First-principles data

With HSE06 hybrid DFT, we obtain for MgSbTe2Br (C2/m) (on the lattice of MgSbTe2I) a theoretical min. direct gap of 1.822 eV.

Calculations on BiCl6Cr (No. 5) (120° spin spiral) with HISS yield a theoretical E_g of 4.00 eV.

With r2SCAN meta-GGA, we obtain for ordered CdS0.25Se0.75 (No. 65) an atomic volume of 22.4 Å³ per atom.

Calculations on Fe2Se2Tl (No. 139) with HSE06 hybrid DFT yield a theoretical E_g of 0.00 eV.

Calculations on O2SeY4 (No. 166) ((11-20) plane strained biaxially by -0.5%) with r2SCAN meta-GGA yield an atomic volume of 19.5 Å³ per atom.

With PET-OMat-S (machine-learned potential), we obtain for ordered Hf0.5Ti2.5Sn2 (No. 83) an E_f of -0.26 eV atom⁻¹.

With SCAN, we obtain for Pb8S3Se4Te (No. 123) (remark: doubtful: the gap is so narrow that the bands may be inverted) a conduction-band effective mass of 0.15 m0.

With HSE06 hybrid DFT, we obtain for Co2FeSi (No. 225) a K_0 of 218 GPa.

With DFT-LDA, we obtain for PuRu (Pm-3m) (+0.8% uniaxial strain along [110]) (remark: doubtful) a D(E) averaged from about 0.2 eV below to about 0.2 eV above E_F of 2.571 states/eV per atom, a Fermi-surface average of v_F of 1.593 10⁵ m/s, a spin polarization around the Fermi energy of 79.74 % and a maximum site-projected spin moment of 4.411 μ_B.

With MACE-MPA-0 (machine-learned potential), we obtain for Ru3Mo3Ni2 (P4mm) (on the lattice of W3Mo3Ni2) a K_0 of 194 GPa.

With r2SCAN meta-GGA, we obtain for dimanganese boride (Mn2B) (No. 140) ((001) plane strained biaxially by +1.5%) a D(E) averaged from about 0.2 eV below to about 0.2 eV above E_F of 0.768 states/eV per atom, a strain energy of 7.205 meV atom⁻¹ and an average in-plane stress (tensile positive) of 9.237 GPa.

With MACE-MPA-0 (machine-learned potential), we obtain for In4GaSb2As3 (Cm) (-0.5% biaxial strain in the (100) plane) an atomic volume of 30.8 Å³ per atom.